## SrLaAgSeS2 in Cmcm
r2SCAN+rVV10 results
remark: without LO-TO splitting
highest phonon wavenumber at q = 0 (without LO–TO splitting): 260 cm-1

## FeGa2S4 in No. 164
r2SCAN+rVV10 results
remark: without LO-TO splitting
highest phonon wavenumber at q = 0 (without LO–TO splitting): 450 cm-1

## Bi3ScS6 in No. 11
r2SCAN+rVV10 results
remark: without LO-TO splitting
highest phonon wavenumber at q = 0 (without LO–TO splitting): 329 cm-1

## BiZrO4 in No. 2
r2SCAN meta-GGA results
remark: without LO-TO splitting
highest phonon wavenumber at q = 0 (without LO–TO splitting): 720 cm-1

## ScVF6 in No. 225
r2SCAN+U results
remark: has imaginary modes; without LO-TO splitting
highest phonon wavenumber at q = 0 (without LO–TO splitting): 662 cm-1

## InGaN2 in Pmc21
r2SCAN meta-GGA results
remark: without LO-TO splitting
highest phonon wavenumber at q = 0 (without LO–TO splitting): 662 cm-1

## P-AuBr
r2SCAN+rVV10 results
remark: without LO-TO splitting
highest phonon wavenumber at q = 0 (without LO–TO splitting): 244 cm-1

## Hf3Ge2 in P4/mbm
r2SCAN meta-GGA results
remark: without LO-TO splitting
highest phonon wavenumber at q = 0 (without LO–TO splitting): 240 cm-1

## CdBeTe2 in No. 31
r2SCAN+rVV10 results
remark: without LO-TO splitting
highest phonon wavenumber at q = 0 (without LO–TO splitting): 469 cm-1

## NiCo5O12 in P-1
r2SCAN+U+rVV10 results
remark: without LO-TO splitting
highest phonon wavenumber at q = 0 (without LO–TO splitting): 643 cm-1

## CrB-type VB in Cmcm
r2SCAN meta-GGA results
remark: without LO-TO splitting
highest phonon wavenumber at q = 0 (without LO–TO splitting): 791 cm-1

## K2MnF6 in P63mc
r2SCAN+U results
remark: without LO-TO splitting
highest phonon wavenumber at q = 0 (without LO–TO splitting): 681 cm-1

## CaTaNbO6 in No. 163
r2SCAN meta-GGA results
remark: has imaginary modes; without LO-TO splitting
highest phonon wavenumber at q = 0 (without LO–TO splitting): 750 cm-1

## Ag2MgSiS4 in I-4
r2SCAN meta-GGA results
remark: without LO-TO splitting
highest phonon wavenumber at q = 0 (without LO–TO splitting): 497 cm-1

## SrMg5Sb4 in No. 164
r2SCAN+rVV10 results
remark: without LO-TO splitting
highest phonon wavenumber at q = 0 (without LO–TO splitting): 257 cm-1

## Rb4K3Au3O2 in No. 71
r2SCAN meta-GGA results
remark: without LO-TO splitting
highest phonon wavenumber at q = 0 (without LO–TO splitting): 294 cm-1

## CrO3 in No. 15
r2SCAN+rVV10 results
remark: without LO-TO splitting
highest phonon wavenumber at q = 0 (without LO–TO splitting): 1097 cm-1

## inverse Heusler Fe2NiSi
r2SCAN meta-GGA results
remark: without LO-TO splitting
highest phonon wavenumber at q = 0 (without LO–TO splitting): 326 cm-1

## NaFePO4 in Pnma
r2SCAN+U results
remark: without LO-TO splitting
highest phonon wavenumber at q = 0 (without LO–TO splitting): 1122 cm-1

## Ag5VO4F2 in Amm2
r2SCAN meta-GGA results
remark: without LO-TO splitting
highest phonon wavenumber at q = 0 (without LO–TO splitting): 807 cm-1

## MgIn2TiO6 in No. 146
r2SCAN meta-GGA results
remark: without LO-TO splitting
highest phonon wavenumber at q = 0 (without LO–TO splitting): 676 cm-1

## YZn12 in No. 139
r2SCAN meta-GGA results
remark: without LO-TO splitting
highest phonon wavenumber at q = 0 (without LO–TO splitting): 264 cm-1

## Cs2CO3 in No. 14
r2SCAN meta-GGA results
remark: without LO-TO splitting
highest phonon wavenumber at q = 0 (without LO–TO splitting): 1424 cm-1

## TeSeO4 in No. 9
r2SCAN meta-GGA results
remark: without LO-TO splitting
highest phonon wavenumber at q = 0 (without LO–TO splitting): 825 cm-1